Computed values

* Mn<sub>2</sub>O<sub>8</sub>V<sub>3</sub> (R-3, no. 148): r²SCAN+U largest site-resolved magnetic moment 3.97 Bohr magnetons
* BiLiS<sub>2</sub> (P2/m, no. 10): DFT (PBE) enthalpy of formation -0.73 eV per atom
* GeMgNiO<sub>4</sub> (Imma, no. 74): r²SCAN+U largest site-resolved magnetic moment 1.67 Bohr magnetons, magnetisation μ<sub>0M</sub> 0.00 T, min(E<sub>non</sub>-FM) − E<sub>FM</sub> -97.7 meV per magnetic atom
* PbMnO<sub>3</sub> (lead manganite) (P6<sub>3</sub>/mmc, no. 194): DFT (PBE) largest site-resolved magnetic moment 2.26 Bohr magnetons, magnetisation μ<sub>0M</sub> 0.00 T, min(E<sub>non</sub>-FM) − E<sub>FM</sub> -131 meV per magnetic atom